Simulation summary

Formula	Symmetry	Theory	Result
FeAmI6	C2/m, no. 12	r2SCAN+U+rVV10	number of 3d electrons per iron atom in filled states 6.3; normalized first moment of the occupied Fe 3d projected density of states about EF -4.59 eV; number of 6d electrons per americium atom in filled states 2.3; number of 5f electrons per americium atom in filled states 6.4; normalized first moment of the occupied Am 5f projected density of states about EF -1.13 eV; number of 5p electrons per iodine atom in filled states 5.2
Zr4Mn2In5	P2/m, no. 10	r2SCAN meta-GGA	number of 5p electrons per indium atom in filled states 2.2; normalized first moment of the occupied In 5p projected density of states about EF -2.80 eV
Mg8Pd2Al	C2/m, no. 12	r2SCAN meta-GGA	number of 4d electrons per palladium atom in filled states 9.7; normalized first moment of the occupied Pd 4d projected density of states about EF -3.54 eV; number of 3p electrons per aluminum atom in filled states 3.7; normalized first moment of the occupied Al 3p projected density of states about EF -2.25 eV
C6H6CaCl2N2O	Pc, no. 7	r2SCAN+rVV10	number of 2p electrons per carbon atom in filled states 2.7; carbon 2p band centre (filled states only, valence band top at zero) -4.36 eV; number of 2p electrons per oxygen atom in filled states 4.8; oxygen 2p band centre (filled states only, valence band top at zero) -2.43 eV; number of 2p electrons per nitrogen atom in filled states 3.9; nitrogen 2p band centre (filled states only, valence band top at zero) -4.05 eV
Y4Ni3Bi8	P-4m2, no. 115	r2SCAN+rVV10	number of 6p electrons per bismuth atom in filled states 3.5; normalized first moment of the occupied Bi 6p projected density of states about EF -2.93 eV
Rb3La2YTe6	C2/m	r2SCAN+rVV10	number of 5s electrons per tellurium atom in filled states 1.7; tellurium 5s band centre (filled states only, valence band top at zero) -9.68 eV; number of 5p electrons per tellurium atom in filled states 4.8; tellurium 5p band centre (filled states only, valence band top at zero) -1.32 eV
Ca2RuAl3	R-3m	r2SCAN meta-GGA	number of 4d electrons per ruthenium atom in filled states 7.7; normalized first moment of the occupied Ru 4d projected density of states about EF -1.82 eV; number of 3p electrons per aluminum atom in filled states 2.6; normalized first moment of the occupied Al 3p projected density of states about EF -2.63 eV
Na3Ir(NO2)6	R-3m	r2SCAN meta-GGA	number of 5d electrons per iridium atom in filled states 7.4; iridium 5d band centre (filled states only, valence band top at zero) -2.15 eV; number of 2p electrons per nitrogen atom in filled states 2.6; nitrogen 2p band centre (filled states only, valence band top at zero) -7.27 eV; number of 2p electrons per oxygen atom in filled states 4.5; oxygen 2p band centre (filled states only, valence band top at zero) -3.48 eV
MgNiIr	Imma, no. 74	r2SCAN meta-GGA	number of 3d electrons per nickel atom in filled states 8.9; normalized first moment of the occupied Ni 3d projected density of states about EF -1.96 eV; number of 5d electrons per iridium atom in filled states 8.3; normalized first moment of the occupied Ir 5d projected density of states about EF -3.21 eV
SrNbF7	P2_1/m, no. 11	r2SCAN meta-GGA	number of 4d electrons per niobium atom in filled states 2.1; niobium 4d band centre (filled states only, valence band top at zero) -3.68 eV; number of 2p electrons per fluorine atom in filled states 5.6; fluorine 2p band centre (filled states only, valence band top at zero) -1.83 eV
CoRhGe	P4/nmm, no. 129	r2SCAN meta-GGA	number of 4p electrons per germanium atom in filled states 2.9; normalized first moment of the occupied Ge 4p projected density of states about EF -4.42 eV
Sr3Ag	Pnma	r2SCAN meta-GGA	number of 4d electrons per silver atom in filled states 9.9; normalized first moment of the occupied Ag 4d projected density of states about EF -4.96 eV